Computed values

rhombohedral PbSiAs2 (space group R3m) | DFT-PBEsol (remark: doubtful) | avg. Fermi velocity v_F 6.599 10⁵ m/s
orthorhombic ordered W0.75Mo0.25Se2 (space group Pmm2), -0.8% uniaxial deformation along [100] | GFN1-xTB (tight binding) | harmonic mean of the directional hole effective masses 0.788 m₀ | strain energy per atom 0.652 meV per atom | uniaxial stress (tension positive) -1.379 GPa
orthorhombic strontium bismuth copper oxide SrBiCuO3 (space group Cmcm) | SevenNet-l3i5 (machine-learned potential) (remark: without LO-TO splitting) | maximum zone-center phonon frequency (no LO-TO splitting) 425 cm⁻¹
cubic ordered Hf0.25Zr0.75C (space group Pm-3m), +2% uniaxial deformation along [111] | DFT (r2SCAN) | N(E) within ~0.2 eV of E_F 0.107 states/eV per atom | strain energy per atom 6.575 meV per atom | uniaxial stress (tension positive) 8.345 GPa
tetragonal BaLiAgGeSe4 (space group I-4) | DFT-PBEsol (remark: without LO-TO splitting) | maximum zone-center phonon frequency (no LO-TO splitting) 320 cm⁻¹
orthorhombic titanium tantalum vanadium sulfide Ti2TaVS8 (space group Cmm2) | DFT-PBEsol | average volume per atom 18.7 Å³/atom
RuCo (space group Cmmm) | DFT (LDA) | N(E) within ~0.2 eV of E_F 1.796 states/eV per atom | avg. Fermi velocity v_F 3.004 10⁵ m/s | spin polarisation near the Fermi level -25.18 % | highest spin magnetic moment among all atomic sites 1.570 μ_B
trigonal Cu2GeHfO4 (space group P-3m1) | DFT-PBE | N(E) within ~0.2 eV of E_F 0.301 states/eV per atom